Computed values

Formula; Space group; Method; Volume [Å³ per atom]
Sn4Ti5Hf; P4/m, tetragonal; GGA-PBEsol; 19
InMnF6; R-3m, rhombohedral; SevenNet-l3i5 (machine-learned potential); 12